Simulation summary

HfAuIn (Cmcm), (001)-oriented surface, 5.1 Å film | HSE06 hybrid DFT | calculated band gap: 0.00 eV
CoNi2 (P-3m1), (0001)-oriented surface, 18.0 Å film | PBEsol+SOC | net magnetic moment μ: 1.01 μ_B/atom